At the DFT-r2SCAN level, a neutral Zn-on-Pt antisite (7-fold site) in Ba3Pt4Zn7 (P-1) (28-atom cell, from the pure elements) shows a formation enthalpy of 1.69 eV.